Calculated properties

Task: estimate the r2SCAN+rVV10 result for monoclinic P21/c HfO$_2$ co-doped with Ba (3.12%) and Ta (6.25%) on the cation sublattice (zero stress, one Hf$_{29}$Ta$_2$BaO$_{64}$ special quasirandom structure (SQS)).
Answer: mean Born dynamical charge of Ta 6.16 e, mean Born dynamical charge of Hf 5.17 e, mean Born dynamical charge of Ba 2.89 e and mean Born dynamical charge of O -2.58 e